Computed values

formula, space group, method, "E − E(Pmma order, 25% unlike pairs) [meV/atom]"
In4SbBi3, P4mm, PBE+D3(BJ), 0.221